Calculated properties

Cs2AuCuO2 in C2/m / DFT (PBEsol) / ⟨d⟩ from the Au site to its 2 NNs: 2.023 angstrom